Simulation summary

We ran r2SCAN+rVV10 on Au₃K₃Cl₈ (C2/c, No. 15) and found that its mean Bader charge (K) is 0.88 e, its mean Bader charge (Au) is 0.51 e and its mean Bader charge (Cl) is -0.52 e.
We ran r2SCAN on Al₃FeZr₃Ge₂ (P6̄2m, No. 189) and found that its mean Bader charge (Zr) is 1.37 e, its mean Bader charge (Fe) is -3.16 e, its mean Bader charge (Al) is 1.19 e and its mean Bader charge (Ge) is -2.26 e.
When WInLaO₆ (P3̄1c, No. 163) is calculated with r2SCAN, the mean Bader charge (La) is 2.30 e, the mean Bader charge (In) is 2.00 e, the mean Bader charge (W) is 3.16 e and the mean Bader charge (O) is -1.25 e.
When C₂₁H₁₅FO₂ (P2₁, No. 4) is calculated with r2SCAN+rVV10, the mean Bader charge (C) is 0.10 e, the mean Bader charge (H) is 0.07 e, the mean Bader charge (O) is -1.16 e and the mean Bader charge (F) is -0.70 e.
We ran r2SCAN on Mg2In3TiS8 (R-3m) and found that its mean Bader charge (Mg) is 1.68 e, its mean Bader charge (In) is 1.47 e, its mean Bader charge (Ti) is 1.77 e and its mean Bader charge (S) is -1.19 e.
When PuYRa₂O₆ (Fm3̄m, No. 225) is calculated with r2SCAN+U, the mean Bader charge (Ra) is 1.61 e, the mean Bader charge (Y) is 2.21 e, the mean Bader charge (Pu) is 2.56 e and the mean Bader charge (O) is -1.33 e.
We ran r2SCAN+U on MnZrTaO6 (P42nm) and found that its mean Bader charge (Mn) is 1.90 e, its mean Bader charge (Zr) is 2.70 e, its mean Bader charge (Ta) is 3.03 e and its mean Bader charge (O) is -1.27 e.
When Ti2Pd9Bi (P4/mmm) is calculated with r2SCAN, the mean Bader charge (Ti) is 1.59 e, the mean Bader charge (Pd) is -0.42 e and the mean Bader charge (Bi) is 0.57 e.
We ran r2SCAN on Pt2HfO6 (P-31m) and found that its mean Bader charge (Pt) is 1.68 e, its mean Bader charge (Hf) is 2.76 e and its mean Bader charge (O) is -1.02 e.
We ran r2SCAN on CuTi₂Si₂ (C2/m, No. 12) and found that its mean Bader charge (Ti) is 1.31 e, its mean Bader charge (Cu) is -0.76 e and its mean Bader charge (Si) is -0.93 e.
We ran r2SCAN on Sc₃PTe₂ (C2/c, No. 15) and found that its mean Bader charge (Sc) is 1.58 e, its mean Bader charge (P) is -2.02 e and its mean Bader charge (Te) is -1.37 e.
When C₂₀H₁₂N₂O₂ (P1̄, No. 2) is calculated with r2SCAN+rVV10, the mean Bader charge (C) is 0.18 e, the mean Bader charge (H) is 0.14 e, the mean Bader charge (O) is -1.23 e and the mean Bader charge (N) is -1.36 e.
When PtIrW₂ (Pmm2, No. 25) is calculated with r2SCAN, the mean Bader charge (W) is 0.90 e, the mean Bader charge (Ir) is -0.88 e and the mean Bader charge (Pt) is -0.91 e.
When In₂NiBa (Cmcm, No. 63) is calculated with r2SCAN, the mean Bader charge (Ba) is 1.19 e, the mean Bader charge (Ni) is -0.64 e and the mean Bader charge (In) is -0.27 e.
We ran r2SCAN on Ga₂Ir₃Mg₃B (P6̄2m, No. 189) and found that its mean Bader charge (Mg) is 1.63 e, its mean Bader charge (Ir) is -1.31 e, its mean Bader charge (Ga) is -0.49 e and its mean Bader charge (B) is 0.01 e.
We ran r2SCAN on Ba3GdRu2O9 (P63/mmc) and found that its mean Bader charge (Ba) is 1.61 e, its mean Bader charge (Gd) is 2.10 e, its mean Bader charge (Ru) is 1.94 e and its mean Bader charge (O) is -1.20 e.